DFT results

formula; symmetry; functional; lowest optical phonon frequency at Γ (imaginary shown as negative) [cm⁻¹]
Pb2Ir2O5; P4/mmm; MACE-MPA-0 (machine-learned potential); -195.4